Calculated properties

We ran RPBE//r2SCAN+rVV10 on the reaction N-H* + MnCp2 → N-Mn(C5H5)* + CpH (first ligand exchange) on β-Si₃N₄(0001) surface with 6.0 NH₂/nm² and 6.0 NH/nm² (surface cell area 1.50 nm²) (remark: r2SCAN+rVV10 missed its lab check on barriers) and found that its activation barrier from the adsorbed state is 1.23 eV, its apparent barrier referenced to separated reactants is 1.75 eV, its reverse activation energy from the adsorbed products is 0.45 eV and its overall barrier height, largest energy difference between any state and a later, higher one, counting desorption is 1.75 eV. We ran HSE06-D3(BJ)//r2SCAN+rVV10 with a CCSD(T) cluster correction on the etch step (*Si)2(*SiI)SiI + H2O(g) → (*Si)2(*SiI)Si(OH) + HI(g) (H2O replacing I) on dimerized Si(100)-(2×1) with one terminal Si-I bond per dimer atom (1.18 nm² supercell) (remark: r2SCAN+rVV10 missed its lab check on barriers; a higher saddle may lie on the way; includes the strain of a crowded layer) and found that its energy barrier from the adsorbed reactants to the transition state is 1.17 eV, its ΔE‡ measured from the separated reactants is 1.01 eV, its reverse activation energy relative to the adsorbed products is 1.27 eV and its overall activation barrier including desorption (largest uphill energy difference from any state to a later one) is 1.17 eV. When the reaction O-H* + SnBr4 → O-SnBr3* + HBr (first ligand exchange) on (101) surface of α-cristobalite SiO₂ with 4.9 Q³ silanols per nm² (1.63 nm² surface cell) is calculated with rev-vdW-DF2//r2SCAN+rVV10 (remark: r2SCAN+rVV10 missed its lab check on barriers), the Ea (from the adsorbed state) is 0.77 eV, the E(TS) − E(separated reactants) is 0.25 eV, the reverse activation energy relative to the adsorbed products is 0.23 eV and the largest energy rise from any state to any later state along the reaction coordinate, including product desorption is 1.03 eV. We ran rev-vdW-DF2//r2SCAN+rVV10 on the reaction AlCl3(g) → AlCl2* + Cl* (dissociative adsorption) at two bonded surface atoms (bare Ge and bare Ge) on otherwise H-terminated Ge(110) (surface cell area 1.36 nm²) (remark: r2SCAN+rVV10 missed its lab check on barriers) and found that its activation barrier from the adsorbed state is 0.24 eV, its apparent barrier referenced to separated reactants is -1.02 eV and its reverse activation barrier Ea(rev) is 0.01 eV.